Computed values

| Compound | Space group | Method | Remark | Energy relative to the zinc blende structure [meV/atom] |
|---|---|---|---|---|
| NiAs-type BeTe | P63/mmc | DFT-LDA | doubtful: it includes the strain energy of another functional's geometry | 449.3 |
| WZ AlAs | - | WC | - | 5.19 |
| SiGe | P$\bar{3}$m1 | RPA@r2SCAN | - | 19.41 |
| AlSb | P42/mnm | r2SCAN+D3(BJ) | doubtful: it includes the strain energy of another functional's geometry | 86.48 |
| NiAs-type MgTe | P6$_{3}$/mmc | r2SCAN0 | doubtful: it includes the strain energy of another functional's geometry | 60.73 |
| BeO | I4/m | WC | - | 99.26 |
| BP | P$\bar{6}$m2 | RPA@r2SCAN | - | 1472 |
| AlP | P4$_{2}$/mnm | DFT-LDA | - | 75.12 |
| ZnTe | P6$_{4}$22 | DFT-LDA | - | 133.4 |
| wurtzite CdO | P6$_{3}$mc | PBE0 | doubtful: it includes the strain energy of another functional's geometry | -14.50 |
| B4 MgSe | - | WC | doubtful: it includes the strain energy of another functional's geometry | -5.85 |
| wurtzite BeSe | - | SevenNet-l3i5+D3(BJ) (machine-learned potential) | - | 1.66 |
| ZnSe | P4$_{2}$/mnm | GGA-PBEsol | - | 52.61 |
| wurtzite InP | - | TPSS | - | 3.39 |
| wurtzite GaP | - | r2SCAN meta-GGA | - | 9.77 |
| GaSb | Fm$\bar{3}$m | MS2 | doubtful: it includes the strain energy of another functional's geometry | 151.9 |